{"formula": "monoclinic hafnia", "case": "complex formed by Mg on the Hf site and interstitial H, net spin 1 μB at charge 0 and 0 μB at charge -1", "xc": "HSE06 + one-dimensional multiphonon theory", "remark": "one charge is never the lowest (negative U); the host also self-traps holes; from an extrapolated curve; near or past the s-wave limit, so it only shows fast capture; such values missed their lab check badly, and real capture can be far faster", "σp(T = 300 K) for direct multiphonon capture of a hole at a defect of charge -1 [cm²]": 3.6e-14, "σp(T = 150 K) for direct multiphonon capture of a hole at a defect of charge -1 [cm²]": 3e-14, "σp(T = 450 K) for direct multiphonon capture of a hole at a defect of charge -1 [cm²]": 3.9e-14, "Cp (300 K, direct multiphonon capture, defect charge q = -1 before capture) [cm³/s]": 2.4e-07, "thermal activation energy of σp near 300 K, hole capture by the defect in charge state -1 [eV]": 0.01}
{"formula": "β-gallium(III) oxide", "sg": "C2/m, no. 12", "case": "P on the O site, on the O site with 3 Ga neighbours at a mean 1.87 Å, net spin 1 μB at charge +2 and 0 μB at charge +1, in a metastable form at charge +2", "xc": "DD-r²SCAN + one-dimensional multiphonon theory with HSE06 coupling", "remark": "one charge is never the lowest (negative U); the host also self-traps holes; from an extrapolated curve; the repulsion is overstated; such values missed their lab check badly, and real capture can be far faster", "σp(T = 300 K) for direct multiphonon capture of a hole at a defect of charge +1 [cm²]": 1.4e-21}
{"formula": "Si (silicon)", "case": "complex formed by Pt at a substitutional site and interstitial F, net spin 1 μB at charge 0 and 0 μB at charge -1, in a metastable form at charge 0", "xc": "HISS + one-dimensional multiphonon theory with HSE06 coupling", "remark": "from an extrapolated curve; other routes probably dominate; such values missed their lab check badly, and real capture can be far faster", "direct NMP electron capture cross section, 300 K, charge state 0 [cm²]": 1.7e-22, "σp(T = 300 K) for direct multiphonon capture of a hole at a defect of charge -1 [cm²]": 6.5e-20}
{"formula": "beta-silicon nitride", "case": "complex formed by Ti on the Si site and a N vacancy, on the N site with 3 Si neighbours at a mean 1.73 Å, net spin 0 μB at charge +3 and 1 μB at charge +2, in a metastable form at charge +3", "xc": "HISS + one-dimensional multiphonon theory with HSE06 coupling", "remark": "one charge is never the lowest (negative U); the repulsion is overstated; depends on where the coupling is taken; such values missed their lab check badly, and real capture can be far faster", "σp(T = 300 K) for direct multiphonon capture of a hole at a defect of charge +2 [cm²]": 4e-24}
{"formula": "A-type lanthana", "case": "C on the La site, net spin 3 μB at charge +4 and 2 μB at charge +3, in a metastable form at charge +3", "xc": "DD-r²SCAN + one-dimensional multiphonon theory with HSE06 coupling", "remark": "it has rearranged away from the named sites; the same atoms are lower as another defect; the spin is unsure; the host also self-traps holes; from an extrapolated curve; the repulsion is overstated; such values missed their lab check badly, and real capture can be far faster", "σp(T = 300 K) for direct multiphonon capture of a hole at a defect of charge +3 [cm²]": 6.8e-20}
{"formula": "zircon (ZrSiO₄)", "case": "Zr vacancy, net spin 1 μB at charge -3 and 0 μB at charge -4", "xc": "r²SCAN + one-dimensional multiphonon theory with HSE06 coupling", "remark": "one charge is never the lowest (negative U); the carrier changes its orbital on the way; from an extrapolated curve; near or past the s-wave limit, so it only shows fast capture; such values missed their lab check badly, and real capture can be far faster", "σp(T = 300 K) for direct multiphonon capture of a hole at a defect of charge -4 [cm²]": 3.4e-14}
{"formula": "sapphire (aluminum oxide)", "case": "interstitial N, net spin 1 μB at charge 0 and 0 μB at charge -1, in a metastable form at charge -1", "xc": "HSE06 + one-dimensional multiphonon theory", "remark": "other routes probably dominate; such values missed their lab check badly, and real capture can be far faster", "σp(T = 300 K) for direct multiphonon capture of a hole at a defect of charge -1 [cm²]": 7.9e-21, "σp(T = 150 K) for direct multiphonon capture of a hole at a defect of charge -1 [cm²]": 5.7e-21, "σp(T = 450 K) for direct multiphonon capture of a hole at a defect of charge -1 [cm²]": 2.6e-20, "Cp (300 K, direct multiphonon capture, defect charge q = -1 before capture) [cm³/s]": 6.3e-14, "thermal activation energy of σp near 300 K, hole capture by the defect in charge state -1 [eV]": 0.05}
{"formula": "wurtzite AlN", "sg": "P63mc", "case": "B on Al's site next to a vacancy of N, net spin 1 μB at charge +2 and 0 μB at charge +1", "xc": "HISS + one-dimensional multiphonon theory with HSE06 coupling", "remark": "depends on where the coupling is taken; such values missed their lab check badly, and real capture can be far faster", "σp(T = 300 K) for direct multiphonon capture of a hole at a defect of charge +1 [cm²]": 5.4e-20}